First-principles data

At the r2SCAN+SOC level, Mg<sub>2</sub>PdPtH<sub>8</sub> (space group C2/m, #12) shows a volume of 9.3 Å³/atom.
At the PBEsol level, ordered K<sub>0.5</sub>Na<sub>0.5</sub>C (space group Pmmn, #59) shows a volume of 19.6 Å³/atom.
At the OFR2 level, TaNi<sub>5</sub> (space group P-62m, #189) shows a volume of 11.4 Å³/atom.
According to PET-OMat-S (machine-learned potential), Mg<sub>2</sub>CdZnTe<sub>4</sub> (space group Cm, #8) (+1.5% [010] uniaxial strain) has a volume of 33.9 Å³/atom.
According to PBEsol, Au<sub>3</sub>NbSe<sub>2</sub>Te<sub>2</sub> (space group Cmm2, #35) (remark: doubtful: two programs disagree under PBEsol) has a volume of 28.2 Å³/atom.
At the HSE06 level, SrAlGaB2O7 (space group R3) (+3% biaxial strain in the (0001) plane) shows a volume of 14.8 Å³/atom.
According to WC, ordered Sc<sub>0.5</sub>Al<sub>0.5</sub>N (space group P-4m2, #115) (-1% equibiaxial strain in (001)) has a volume of 12.3 Å³/atom.
At the r2SCAN level, BaPbCu4O6 (space group C2/m) shows a volume of 14.3 Å³/atom.
According to PBEsol, MgCN<sub>2</sub> (space group R-3m, #166) (-1% [0001] uniaxial strain) has a volume of 10.8 Å³/atom.
At the PBEsol level, Cu<sub>2</sub>B<sub>2</sub>SSe<sub>3</sub> (space group C2, #5) shows a volume of 15.8 Å³/atom.
At the HSE06 level, ZnCu<sub>5</sub> (space group P4/mmm, #123) shows a volume of 12.3 Å³/atom.
According to r2SCAN, YInS<sub>3</sub> (space group Pnma, #62) has a volume of 22.1 Å³/atom.